Simulation summary

Crystal & Space group & Case & Method & Lattice constant a [Å] & ⟨d$_{NN}$⟩ (dopant site, 4-fold coordination) [Å] & Atomic volume change ΔΩ/Ω$_{0}$ [%] \\
\hline
ordered Sn$_{0.5}$Ge$_{0.5}$ & F-43m, cubic & substitutional Ga on the Sn site, 1/16 substitution & DFT (PBE) & 6.177 & 2.527 & -1.399 \\